Computed values

TiW3 [P4/mmm, No. 123] by PET-OMAD-S (machine-learned potential) → Voigt–Reuss–Hill shear modulus 74.03 GPa, isotropic Young's modulus in the Voigt–Reuss–Hill (VRH) scheme 201.4 GPa, elastic stiffness c11 339.3 GPa, elastic stiffness c12 186.9 GPa, elastic stiffness c13 192.3 GPa, elastic stiffness c33 346.1 GPa